DFT results

With r2SCAN+rVV10, we obtain for the ligand transfer F* + Si(CH3)4 → CH3* + SiF(CH3)3, which hands CH3 to a top Hf atom (originally bonded to 5 F and 3 O) on fluorinated monoclinic HfO2(-111) surface at a F coverage of 18.3 nm⁻² (1.31 nm² cell) (remark: this method missed its lab check on barriers; a higher saddle may lie on the way; other bonds change too; the starting site has a lower form; the surface is metastable, as it has a lower form) an activation energy from the adsorbed state of 1.58 eV, an ETS − E_separated reactants of 1.18 eV and a backward barrier from the adsorbed product state of 0.90 eV.
Calculations on the etch step (*Si)2GeCl2 + Cl2(g) → (*Si)GeCl3 + *SiCl (Cl2 breaking the Ge-Si back bond; once the site has reacted with 1 Cl2; Ge in place of the reacting Si atom) on Cl-terminated Si(100)-(2×1), one Cl per dimer atom (1.18 nm² cell) with HSE06-D3(BJ)//r2SCAN+rVV10 with a ωB97M-V cluster correction (remark: r2SCAN+rVV10 missed its lab check on barriers; a lower path may exist; includes the strain of a crowded layer) yield an activation energy from the adsorbed state of 0.92 eV, an ETS − E_separated reactants of 0.75 eV, a reverse activation energy of 3.12 eV and an overall activation energy, taken as the largest climb from any state to a later one of 0.92 eV.
Calculations on the reaction N-H* + MoCp2H2 → N-MoH(C5H5)2* + H2 (MoCp2H2 = bis(cyclopentadienyl)dihydridomolybdenum) on amorphous Si3N4 surface with 4.3 NH2 nm⁻² and 4.3 NH nm⁻² (1.16 nm² cell) with optB88-vdW//r2SCAN+rVV10 (remark: r2SCAN+rVV10 missed its lab check on barriers; its edge-sharing tetrahedra may be unusually reactive; one patch of a glass that a learned potential made; the slab has a lower form) yield an activation barrier from the adsorbed state of 2.54 eV and an energy of the transition state with respect to the separated reactants of 1.58 eV.
Calculations on the reaction O-H* + (O)2GaEt* → (O)3Ga* + C2H6 (later ligand exchange; following O-H* + GaEt3 → O-GaEt2* + C2H6 and then O-H* + O-GaEt2* → (O)2GaEt* + C2H6; the grafted Ga is bonded to two O of the surface) on amorphous SiO2 with 4.1 OH per nm² (1.45 nm² cell) with rev-vdW-DF2//r2SCAN+rVV10 (remark: r2SCAN+rVV10 missed its lab check on barriers; may be largely strain; one patch of a glass that a learned potential made) yield an activation energy of 1.86 eV and a backward barrier from the adsorbed products of 1.13 eV.
Calculations on the reaction H* + H* → H2(g) (recombinative desorption) at neighbouring atoms of two dimers in one row (Si-H and Si-H) on H-covered Si0.5Ge0.5(001) 2×1 surface, epitaxially strained by −2.0% to match Si (2.36 nm² cell) with rev-vdW-DF2//r2SCAN+rVV10 (remark: r2SCAN+rVV10 missed its lab check on barriers; one random arrangement of the alloy) yield an activation energy of 2.13 eV, a backward barrier from the adsorbed products of -0.09 eV and an overall energy barrier including desorption (largest rise from any state to a later one) of 2.29 eV.
Calculations on the reaction H* + H* → H2(g) (recombinative desorption) with one atom from each of two neighbouring top atoms that aren't dimerised (GeH-H and GeH-H) on H-covered Ge(001)-2×1, strained by +1.5% in its plane (2.64 nm² cell) with RPBE//r2SCAN+rVV10 (remark: r2SCAN+rVV10 missed its lab check on barriers; a lower path may exist) yield an activation energy of 1.82 eV and a backward barrier from the adsorbed products of 2.10 eV.
With ωB97M-V//r2SCAN+rVV10, we obtain for the reaction O-H* + Si3H8 → O-SiH2(SiH3)* + SiH4 on amorphous Al2O3 film surface with an areal OH density of 7.2/nm² (1.11 nm² cell) (remark: r2SCAN+rVV10 missed its lab check on barriers; a higher saddle may lie on the way; includes a surface proton's move; one patch of a glass that a learned potential made; other bonds change too; the slab has a lower form) an activation barrier from the adsorbed state of 1.14 eV.
With rev-vdW-DF2//r2SCAN+rVV10, we obtain for the ligand transfer F* + SiHCl(CH3)2 → H* + SiFCl(CH3)2, which hands H to a top In atom (originally bonded to 3 O and 3 F) on In2O3(111) (bixbyite, Ia-3, fluorinated surface, 3.4 F/nm²) (1.78 nm² cell) (remark: r2SCAN+rVV10 missed its lab check on barriers) an activation energy from the adsorbed state of 0.89 eV, an ETS − E_separated reactants of 0.51 eV, a backward barrier from the adsorbed product state of 0.93 eV and an overall barrier including desorption (largest rise from any state to a later one) of 0.89 eV.